Calculated properties

Compound & Case & Method & Remark & Ligand uptake energy (negative = exothermic) [eV] \\
\hline
F-terminated α-Al$_{2}$O$_{3}$(0001) (10.2 F/nm²) & reaction Al* + F* + HBr(g) → AlBr* + HF(g) at a top Al atom (originally bonded to 3 F and 3 O), rebuilt surface structure, A$_{cell}$ = 1.37 nm² & RPBE//r2SCAN+rVV10 & not checked against measurements; the starting site has a lower form; the surface has many rebuilt forms, and lower ones may exist & 0.33 \\
amorphous AlF$_{3}$ & reaction AlI2* + F* + SiI4(g) → AlI3* + SiFI3(g) at a top Al atom (originally bonded to 5 F), in-plane supercell area: 1.39 nm2 & r2SCAN+rVV10 & not checked against measurements; a state may be metastable; one site of one small amorphous model & 1.02 \\
LaF3(0001) & reaction La(Me2amd)2* + F* + H(Me2amd)(g) → La(Me2amd)3* + HF(g) (Me2amd = N,N'-dimethylacetamidinate) at a top La atom (originally bonded to 9 F), 1.33 nm² cell & ωB97M-V//r2SCAN+rVV10 & not checked against measurements; a state may be metastable; crowded by its periodic images & 2.12 \\
(001) CuCl$_{2}$ & reaction Cu(hfac)* + Cl* + Hhfac(g) → Cu(hfac)2* + HCl(g) at a top Cu atom (originally bonded to 4 Cl), in-plane supercell area: 1.67 nm2 & rev-vdW-DF2//r2SCAN+rVV10 & not checked against measurements; a lower magnetic state may exist; its electronic state is in doubt & -0.18 \\
GaF3(01-12) at its fivefold site & reaction Ga* + F* + H(Me2amd)(g) → Ga(Me2amd)* + HF(g) (Me2amd = N,N'-dimethylacetamidinate) at a top Ga atom (originally bonded to 5 F), 2.01 nm² cell & HSE06-D3(BJ)//r2SCAN+rVV10 & not checked against measurements & -1.48 \\
chlorinated monoclinic HfO2(-111), with 9.2 Cl per nm² & reaction HfBr* + Cl* + HBr(g) → HfBr2* + HCl(g) at a top Hf atom (originally bonded to 4 O and 3 Cl), 1.31 nm² cell & r2SCAN+rVV10 & not checked against measurements; includes the strain of a crowded layer; may include a rearrangement of the surface & 0.01 \\
(111) CaF$_{2}$ & reaction Ca* + F* + Sn(acac)2(g) → Ca(acac)* + SnF(acac)(g) at a top Ca atom (originally bonded to 7 F), in-plane supercell area: 1.52 nm2 & RPBE//r2SCAN+rVV10 & not checked against measurements & 0.49 \\
NiCl2(10-14) & reaction Ni* + Cl* + CH3OH(g) → Ni(OCH3)* + HCl(g) at a top Ni atom (originally bonded to 5 Cl), 1.44 nm² cell & rev-vdW-DF2//r2SCAN+rVV10 & not checked against measurements & 0.38 \\
(100) HfF$_{4}$ & reaction Hf(CH3)3* + F* + CH4(g) → Hf(CH3)4* + HF(g) at a top Hf atom (originally bonded to 6 F), in-plane supercell area: 1.52 nm2 & ωB97M-V//r2SCAN+rVV10 & not checked against measurements & 2.99 \\
fluorinated anatase TiO2(101), with 10.3 F per nm² & reaction Ti(CH3)* + F* + Al(CH3)3(g) → Ti(CH3)2* + AlF(CH3)2(g) at a top Ti atom (originally bonded to 4 O and 2 F), 1.16 nm² cell & HSE06-D3(BJ)//r2SCAN+rVV10 & not checked against measurements; a state may be metastable & 0.35 \\
(10$\bar{1}$4) FeCl$_{2}$ & reaction Fe* + PMe3(g) → Fe(PMe3)* at a top Fe atom (originally bonded to 5 Cl), in-plane supercell area: 1.50 nm2 & rev-vdW-DF2//r2SCAN+rVV10 & not checked against measurements; its electronic state is in doubt & -1.22 \\
clean (01$\bar{1}$2) surface of Cr$_{2}$O$_{3}$ & reaction Cr* + CH3SH(g) → Cr(SCH3)* + H* (on O) at a top Cr atom (originally bonded to 5 O), in-plane supercell area: 1.32 nm2 & HSE06-D3(BJ)//r2SCAN+rVV10 & not checked against measurements & -1.64 \\
bare wurtzite ZnO(10-10) & reaction Zn* + CH3SH(g) → Zn(SCH3)* + H* (on O) at a top Zn atom (originally bonded to 3 O), 1.34 nm² cell & ωB97M-V//r2SCAN+rVV10 & not checked against measurements & -2.03 \\
m-ZrO$_{2}$($\bar{1}$11) fluorinated to 18.0 F per nm² & reaction Zr* + F* + SiBr4(g) → ZrBr* + SiFBr3(g) at a top Zr atom (originally bonded to already come out onto the surface, 6.4 Å from its site, and has 6 F), rebuilt surface structure, A$_{cell}$ = 1.33 nm² & rev-vdW-DF2//r2SCAN+rVV10 & not checked against measurements; a state may be metastable; the surface has many rebuilt forms, and lower ones may exist; the surface is metastable, as it has a lower form & -0.22 \\
fluorinated (111) surface of cubic bixbyite In$_{2}$O$_{3}$, 3.4 F atoms/nm² & reaction InCl2* + F* + SiCl4(g) → InCl3* + SiFCl3(g) at a top In atom (originally bonded to 3 O and 3 F), in-plane supercell area: 1.78 nm2 & HSE06-D3(BJ)//r2SCAN+rVV10 & not checked against measurements; a state may be metastable & -0.92 \\
AgCl(100) & reaction Ag* + Cl* + Hacac(g) → Ag(acac)* + HCl(g) at a top Ag atom (originally bonded to 4 Cl), 1.81 nm² cell & ωB97M-V//r2SCAN+rVV10 & not checked against measurements; the whole slab distorted, so it may not be the real surface & 1.07 \\
amorphous AlOF & reaction Al* + F* + Al(CH3)3(g) → Al(CH3)* + AlF(CH3)2(g) at a top Al atom (originally bonded to 4 F and 2 O), rebuilt surface structure, A$_{cell}$ = 1.39 nm² & RPBE//r2SCAN+rVV10 & not checked against measurements; one site of one small amorphous model & 0.23 \\
(10$\bar{1}$4) MnCl$_{2}$ & reaction Mn(NH3)* + NH3(g) → Mn(NH3)2* at a top Mn atom (originally bonded to 5 Cl), in-plane supercell area: 1.58 nm2 & ωB97M-V//r2SCAN+rVV10 & not checked against measurements & -0.71 \\
(100) HfF$_{4}$ & reaction Hf(SCH3)2* + F* + CH3SH(g) → Hf(SCH3)3* + HF(g) at a top Hf atom (originally bonded to 6 F), in-plane supercell area: 1.52 nm2 & r2SCAN+rVV10 & not checked against measurements; a state may be metastable & 0.87 \\
Cu(111) carrying one adatom & reaction CuCl* + NH3(g) → CuCl(NH3)* at the added Cu atom (originally bonded to 3 Cu), in-plane supercell area: 1.37 nm2 & rev-vdW-DF2//r2SCAN+rVV10 & not checked against measurements; a state may be metastable & -1.08 \\
GaN(0001), with three Cl for every four top Ga atoms & reaction Ga* + Cl* + Hacac(g) → Ga(acac)* + HCl(g) at a top Ga atom (originally bonded to 3 N and 2 Cl), in-plane supercell area: 1.05 nm2 & ωB97M-V//r2SCAN+rVV10 & not checked against measurements; the polar slab has an unscreened field & -0.36 \\
(010) YF$_{3}$ & reaction Y(NMe2)2* + F* + Ga(NMe2)3(g) → Y(NMe2)3* + GaF(NMe2)2(g) at a top Y atom (originally bonded to 8 F), in-plane supercell area: 1.66 nm2 & r2SCAN+rVV10 & not checked against measurements; a state may be metastable & 2.66 \\
fluorinated β-Ga$_{2}$O$_{3}$(010) with 11.6×10¹⁴ F/cm² & reaction GaBr2* + F* + HBr(g) → GaBr3* + HF(g) at a top Ga atom (originally bonded to 3 F and 2 O), in-plane supercell area: 1.37 nm2 & HSE06-D3(BJ)//r2SCAN+rVV10 & not checked against measurements; a state may be metastable; the surface is metastable, as it has a lower form & 0.01 \\
(01$\bar{1}$2) InF$_{3}$ & reaction In* + F* + SiI4(g) → InI* + SiFI3(g) at a top In atom (originally bonded to 6 F), in-plane supercell area: 1.17 nm2 & r2SCAN+rVV10 & not checked against measurements & -1.17 \\